Simulation summary

## gaseous GeMe(OMe), name: methoxo(methyl)germanium
G0W0@ωB97X-D3(BJ)//ωB97X-D3(BJ) results
binding energy of occupied level 1 (counted from the highest, with levels of like energy grouped): 8.7 eV
binding energy of occupied level 2 (counted from the highest, with levels of like energy grouped): 10.7 eV
binding energy of occupied level 3 (counted from the highest, with levels of like energy grouped): 11.3 eV
binding energy of occupied level 4 (counted from the highest, with levels of like energy grouped): 13.2 eV
binding energy of occupied level 5 (counted from the highest, with levels of like energy grouped): 14.1 eV
binding energy of occupied level 6 (counted from the highest, with levels of like energy grouped): 15.2 eV

## gaseous InCl3, name: indium trichloride
G0W0@ωB97X-D3(BJ)//ωB97X-D3(BJ) results
binding energy of occupied level 1 (counted from the highest, with levels of like energy grouped): 12.1 eV

## gaseous MnH(CO)2, name: dicarbonylhydridomanganese
G0W0@ωB97X-D3(BJ)//ωB97X-D3(BJ) results
remark: not checked against measurements; a ground state's spin is unsure
binding energy of occupied level 1 (counted from the highest, with levels of like energy grouped): 6.8 eV
binding energy of occupied level 2 (counted from the highest, with levels of like energy grouped): 8.7 eV
binding energy of occupied level 3 (counted from the highest, with levels of like energy grouped): 9.4 eV
binding energy of occupied level 4 (counted from the highest, with levels of like energy grouped): 9.6 eV
binding energy of occupied level 5 (counted from the highest, with levels of like energy grouped): 10.8 eV
binding energy of occupied level 6 (counted from the highest, with levels of like energy grouped): 11.2 eV

## gaseous SnCl2(CO), name: carbonyldichlorotin
G0W0@ωB97X-D3(BJ)//ωB97X-D3(BJ) results
binding energy of occupied level 1 (counted from the highest, with levels of like energy grouped): 9.9 eV

## gaseous Se(vinyl)2, name: divinylselenium
G0W0@ωB97X-D3(BJ)//ωB97X-D3(BJ) results
binding energy of occupied level 1 (counted from the highest, with levels of like energy grouped): 8.2 eV
binding energy of occupied level 2 (counted from the highest, with levels of like energy grouped): 10.5 eV
binding energy of occupied level 3 (counted from the highest, with levels of like energy grouped): 11.4 eV
binding energy of occupied level 4 (counted from the highest, with levels of like energy grouped): 12.3 eV
binding energy of occupied level 5 (counted from the highest, with levels of like energy grouped): 14.4 eV
binding energy of occupied level 6 (counted from the highest, with levels of like energy grouped): 14.8 eV

## gaseous V(NtBu)Br3, name: tribromo(tert-butylimido)vanadium
G0W0@ωB97X-D3(BJ)//ωB97X-D3(BJ) results
remark: not checked against measurements
binding energy of occupied level 1 (counted from the highest, with levels of like energy grouped): 9.9 eV
binding energy of occupied level 2 (counted from the highest, with levels of like energy grouped): 10.1 eV
binding energy of occupied level 3 (counted from the highest, with levels of like energy grouped): 11.1 eV
binding energy of occupied level 4 (counted from the highest, with levels of like energy grouped): 11.2 eV
binding energy of occupied level 5 (counted from the highest, with levels of like energy grouped): 11.7 eV
binding energy of occupied level 6 (counted from the highest, with levels of like energy grouped): 12.0 eV

## gaseous InMe(PH3), name: methyl(phosphine)indium
G0W0@ωB97X-D3(BJ)//ωB97X-D3(BJ) results
binding energy of occupied level 1 (counted from the highest, with levels of like energy grouped): 7.2 eV

## gaseous NbF5(C2H4), name: (ethylene)pentafluoroniobium
G0W0@ωB97X-D3(BJ)//ωB97X-D3(BJ) results
remark: not checked against measurements
binding energy of occupied level 1 (counted from the highest, with levels of like energy grouped): 11.9 eV
binding energy of occupied level 2 (counted from the highest, with levels of like energy grouped): 14.2 eV
binding energy of occupied level 3 (counted from the highest, with levels of like energy grouped): 14.4 eV
binding energy of occupied level 4 (counted from the highest, with levels of like energy grouped): 15.0 eV
binding energy of occupied level 5 (counted from the highest, with levels of like energy grouped): 15.5 eV
binding energy of occupied level 6 (counted from the highest, with levels of like energy grouped): 15.6 eV

## gaseous ZrF4(NCMe), name: (acetonitrile)tetrafluorozirconium
G0W0@ωB97X-D3(BJ)//ωB97X-D3(BJ) results
remark: not checked against measurements
binding energy of occupied level 1 (counted from the highest, with levels of like energy grouped): 13.8 eV
binding energy of occupied level 2 (counted from the highest, with levels of like energy grouped): 14.1 eV
binding energy of occupied level 3 (counted from the highest, with levels of like energy grouped): 14.2 eV
binding energy of occupied level 4 (counted from the highest, with levels of like energy grouped): 14.5 eV
binding energy of occupied level 5 (counted from the highest, with levels of like energy grouped): 15.1 eV
binding energy of occupied level 6 (counted from the highest, with levels of like energy grouped): 15.3 eV

## gaseous RuHF, name: fluorohydridoruthenium
G0W0@ωB97X-D3(BJ)//ωB97X-D3(BJ) results
remark: not checked against measurements; a ground state's spin is unsure
binding energy of occupied level 1 (counted from the highest, with levels of like energy grouped): 9.7 eV
binding energy of occupied level 2 (counted from the highest, with levels of like energy grouped): 10.0 eV
binding energy of occupied level 3 (counted from the highest, with levels of like energy grouped): 11.2 eV
binding energy of occupied level 4 (counted from the highest, with levels of like energy grouped): 11.3 eV
binding energy of occupied level 5 (counted from the highest, with levels of like energy grouped): 11.9 eV
binding energy of occupied level 6 (counted from the highest, with levels of like energy grouped): 12.1 eV

## gaseous HfI3, name: hafnium triiodide
G0W0@ωB97X-D3(BJ)//ωB97X-D3(BJ) results
remark: not checked against measurements
binding energy of occupied level 1 (counted from the highest, with levels of like energy grouped): 7.6 eV
binding energy of occupied level 2 (counted from the highest, with levels of like energy grouped): 9.9 eV
binding energy of occupied level 3 (counted from the highest, with levels of like energy grouped): 10.5 eV
binding energy of occupied level 4 (counted from the highest, with levels of like energy grouped): 11.2 eV
binding energy of occupied level 5 (counted from the highest, with levels of like energy grouped): 12.3 eV
binding energy of occupied level 6 (counted from the highest, with levels of like energy grouped): 21.0 eV

## gaseous IBr, name: iodine monobromide
G0W0@ωB97X-D3(BJ)//ωB97X-D3(BJ) results
binding energy of occupied level 1 (counted from the highest, with levels of like energy grouped): 9.9 eV
binding energy of occupied level 2 (counted from the highest, with levels of like energy grouped): 12.2 eV
binding energy of occupied level 3 (counted from the highest, with levels of like energy grouped): 13.5 eV

## gaseous Hf(SiH3)(OMe)3, name: trimethoxo(silyl)hafnium
G0W0@ωB97X-D3(BJ)//ωB97X-D3(BJ) results
remark: not checked against measurements
binding energy of occupied level 1 (counted from the highest, with levels of like energy grouped): 8.7 eV
binding energy of occupied level 2 (counted from the highest, with levels of like energy grouped): 10.5 eV
binding energy of occupied level 3 (counted from the highest, with levels of like energy grouped): 10.9 eV
binding energy of occupied level 4 (counted from the highest, with levels of like energy grouped): 11.5 eV
binding energy of occupied level 5 (counted from the highest, with levels of like energy grouped): 15.4 eV
binding energy of occupied level 6 (counted from the highest, with levels of like energy grouped): 15.6 eV

## gaseous Ir(thd)(CO), name: carbonyl(2,2,6,6-tetramethyl-3,5-heptanedionato)iridium
G0W0@ωB97X-D3(BJ)//ωB97X-D3(BJ) results
remark: not checked against measurements
binding energy of occupied level 1 (counted from the highest, with levels of like energy grouped): 7.4 eV
binding energy of occupied level 2 (counted from the highest, with levels of like energy grouped): 7.7 eV
binding energy of occupied level 3 (counted from the highest, with levels of like energy grouped): 8.2 eV
binding energy of occupied level 4 (counted from the highest, with levels of like energy grouped): 8.8 eV
binding energy of occupied level 5 (counted from the highest, with levels of like energy grouped): 9.3 eV
binding energy of occupied level 6 (counted from the highest, with levels of like energy grouped): 10.5 eV

## gaseous BMe3(AsH3), name: (arsine)trimethylboron
G0W0@ωB97X-D3(BJ)//ωB97X-D3(BJ) results
binding energy of occupied level 1 (counted from the highest, with levels of like energy grouped): 10.2 eV
binding energy of occupied level 2 (counted from the highest, with levels of like energy grouped): 11.1 eV
binding energy of occupied level 3 (counted from the highest, with levels of like energy grouped): 13.0 eV
binding energy of occupied level 4 (counted from the highest, with levels of like energy grouped): 13.2 eV
binding energy of occupied level 5 (counted from the highest, with levels of like energy grouped): 13.5 eV
binding energy of occupied level 6 (counted from the highest, with levels of like energy grouped): 14.5 eV

## gaseous ScCl2(NMe2), name: dichloro(dimethylamido)scandium
G0W0@ωB97X-D3(BJ)//ωB97X-D3(BJ) results
remark: not checked against measurements
binding energy of occupied level 1 (counted from the highest, with levels of like energy grouped): 9.2 eV
binding energy of occupied level 2 (counted from the highest, with levels of like energy grouped): 11.4 eV
binding energy of occupied level 3 (counted from the highest, with levels of like energy grouped): 11.5 eV
binding energy of occupied level 4 (counted from the highest, with levels of like energy grouped): 11.7 eV
binding energy of occupied level 5 (counted from the highest, with levels of like energy grouped): 12.1 eV
binding energy of occupied level 6 (counted from the highest, with levels of like energy grouped): 12.1 eV

## gaseous Mo(acac)3, name: tris(acetylacetonato)molybdenum
G0W0@ωB97X-D3(BJ)//ωB97X-D3(BJ) results
remark: not checked against measurements
binding energy of occupied level 1 (counted from the highest, with levels of like energy grouped): 6.6 eV
binding energy of occupied level 2 (counted from the highest, with levels of like energy grouped): 6.9 eV
binding energy of occupied level 3 (counted from the highest, with levels of like energy grouped): 8.4 eV
binding energy of occupied level 4 (counted from the highest, with levels of like energy grouped): 8.7 eV
binding energy of occupied level 5 (counted from the highest, with levels of like energy grouped): 9.5 eV
binding energy of occupied level 6 (counted from the highest, with levels of like energy grouped): 9.9 eV

## gaseous CrOF3, name: trifluorooxochromium
G0W0@ωB97X-D3(BJ)//ωB97X-D3(BJ) results
remark: not checked against measurements
binding energy of occupied level 1 (counted from the highest, with levels of like energy grouped): 12.1 eV
binding energy of occupied level 2 (counted from the highest, with levels of like energy grouped): 14.7 eV
binding energy of occupied level 3 (counted from the highest, with levels of like energy grouped): 15.1 eV
binding energy of occupied level 4 (counted from the highest, with levels of like energy grouped): 15.5 eV
binding energy of occupied level 5 (counted from the highest, with levels of like energy grouped): 16.0 eV
binding energy of occupied level 6 (counted from the highest, with levels of like energy grouped): 16.7 eV

## gaseous WCl2, name: tungsten dichloride
G0W0@ωB97X-D3(BJ)//ωB97X-D3(BJ) results
remark: not checked against measurements; a ground state's spin is unsure
binding energy of occupied level 1 (counted from the highest, with levels of like energy grouped): 8.1 eV
binding energy of occupied level 2 (counted from the highest, with levels of like energy grouped): 9.3 eV
binding energy of occupied level 3 (counted from the highest, with levels of like energy grouped): 9.5 eV
binding energy of occupied level 4 (counted from the highest, with levels of like energy grouped): 12.1 eV
binding energy of occupied level 5 (counted from the highest, with levels of like energy grouped): 12.3 eV
binding energy of occupied level 6 (counted from the highest, with levels of like energy grouped): 12.9 eV

## gaseous PtF(acac), name: (acetylacetonato)fluoroplatinum
G0W0@ωB97X-D3(BJ)//ωB97X-D3(BJ) results
remark: not checked against measurements
binding energy of occupied level 1 (counted from the highest, with levels of like energy grouped): 8.7 eV
binding energy of occupied level 2 (counted from the highest, with levels of like energy grouped): 9.2 eV
binding energy of occupied level 3 (counted from the highest, with levels of like energy grouped): 9.5 eV
binding energy of occupied level 4 (counted from the highest, with levels of like energy grouped): 9.6 eV
binding energy of occupied level 5 (counted from the highest, with levels of like energy grouped): 10.2 eV
binding energy of occupied level 6 (counted from the highest, with levels of like energy grouped): 11.4 eV

## gaseous VO2(OH), name: hydroxodioxovanadium
G0W0@ωB97X-D3(BJ)//ωB97X-D3(BJ) results
remark: not checked against measurements
binding energy of occupied level 1 (counted from the highest, with levels of like energy grouped): 11.4 eV
binding energy of occupied level 2 (counted from the highest, with levels of like energy grouped): 12.2 eV
binding energy of occupied level 3 (counted from the highest, with levels of like energy grouped): 12.5 eV
binding energy of occupied level 4 (counted from the highest, with levels of like energy grouped): 13.1 eV
binding energy of occupied level 5 (counted from the highest, with levels of like energy grouped): 13.5 eV
binding energy of occupied level 6 (counted from the highest, with levels of like energy grouped): 14.0 eV

## gaseous IrOBr2, name: dibromooxoiridium
G0W0@ωB97X-D3(BJ)//ωB97X-D3(BJ) results
remark: not checked against measurements
binding energy of occupied level 1 (counted from the highest, with levels of like energy grouped): 9.5 eV
binding energy of occupied level 2 (counted from the highest, with levels of like energy grouped): 9.6 eV
binding energy of occupied level 3 (counted from the highest, with levels of like energy grouped): 9.8 eV
binding energy of occupied level 4 (counted from the highest, with levels of like energy grouped): 10.0 eV
binding energy of occupied level 5 (counted from the highest, with levels of like energy grouped): 10.4 eV
binding energy of occupied level 6 (counted from the highest, with levels of like energy grouped): 11.3 eV

## gaseous Al(MeCp), name: (methylcyclopentadienyl)aluminium
G0W0@ωB97X-D3(BJ)//ωB97X-D3(BJ) results
binding energy of occupied level 1 (counted from the highest, with levels of like energy grouped): 7.9 eV

## gaseous Rh(allyl)3, name: tris(allyl)rhodium
G0W0@ωB97X-D3(BJ)//ωB97X-D3(BJ) results
remark: not checked against measurements
binding energy of occupied level 1 (counted from the highest, with levels of like energy grouped): 7.7 eV
binding energy of occupied level 2 (counted from the highest, with levels of like energy grouped): 8.0 eV
binding energy of occupied level 3 (counted from the highest, with levels of like energy grouped): 8.2 eV
binding energy of occupied level 4 (counted from the highest, with levels of like energy grouped): 8.5 eV
binding energy of occupied level 5 (counted from the highest, with levels of like energy grouped): 9.7 eV
binding energy of occupied level 6 (counted from the highest, with levels of like energy grouped): 10.6 eV